Calculations on a Si dangling bond back-bonded to three O atoms near the Si(001)/SiO2 interface, model 3 (3.6 Å into the amorphous SiO2 from interface 2, total charge 0, reaction: Si• + HF → Si-F + H) with LC-ωPBE (remark: one path at one site in one model; the released atom ends up bonded, not free; more than one step, with one saddle converged; not checked against measurements) yield an energy of the transition state relative to the neutral dangling bond alone and HF in the gas of 0.79 eV.
Calculations on a Ga DB backed by three N atoms near the Al0.25Ga0.75N(0001)/Al2O3 interface (0.9 Å into the Al0.25Ga0.75N from interface 1, the Ga face, (0001), of Al0.25Ga0.75N against Al2O3, total charge 0, reaction: Ga• + HF → Ga-F + H) with RPBE (remark: one path at one site in one model; the released atom ends up bonded, not free; not checked against measurements) yield an energy of the transition state relative to the neutral dangling bond alone and HF in the gas of 1.76 eV, an energy of the final state relative to the neutral dangling bond alone and HF in the gas of 1.36 eV and a reaction energy from separated reactants to separated products of 1.01 eV.
Calculations on a near-interface Si dangling bond backed by three O, SiO2 on Si0.5Ge0.5(001) strained to Si (3.6 Å into the amorphous SiO2 from interface 2, total charge 0, reaction: Si• + HF → Si-F + H) with r2SCAN meta-GGA (remark: one path at one site in one model; the released atom ends up bonded, not free; more than one step, with one saddle converged; not checked against measurements) yield an energy of the transition state relative to the neutral dangling bond alone and HF in the gas of 0.55 eV.
Calculations on a Si DB with three C nearest neighbours near the interface of SiO2/4H-SiC, polar faces (0.8 Å into the 4H-SiC from interface 1, the Si face, (0001), of 4H-SiC against SiO2, total charge 0, reaction: Si• + HF → Si-F + H) with r2SCAN meta-GGA (remark: one path at one site in one model; the released atom ends up bonded, not free; more than one step, with one saddle converged; not checked against measurements) yield an energy of the transition state relative to the neutral dangling bond alone and HF in the gas of 0.73 eV.
With r2SCAN+rVV10, we obtain for a Si-centred dangling bond with mixed Si₂Ge back-bonding in HfO2/SiO2/Si0.75Ge0.25(001) strained to Si (0.4 Å into the Si0.75Ge0.25 from interface 1, the upper (001) face of Si0.75Ge0.25 against SiO2, total charge 0, reaction: among the atoms of Si• + HF, a step that breaks Ge-Si, Hf-F and O-H and forms Si-F and Si-H) (remark: one path at one site in one model; a more direct path may be much lower; not checked against measurements) an energy of the transition state relative to the neutral dangling bond alone and HF in the gas of 0.82 eV.
Calculations on Ge dangling bond back-bonded to two Ge and one O near the Al2O3/Ge(001) interface (0.3 Å into the Ge from interface 2, the lower (001) face of Ge against Al2O3, total charge 0, reaction: Ge• + HF → Ge-F + H) with LC-ωPBE (remark: one path at one site in one model; the released atom ends up bonded, not free; not checked against measurements) yield an energy of the transition state relative to the neutral dangling bond alone and HF in the gas of 0.14 eV, an energy of the final state relative to the neutral dangling bond alone and HF in the gas of 0.02 eV and a reaction energy from separated reactants to separated products of 1.43 eV.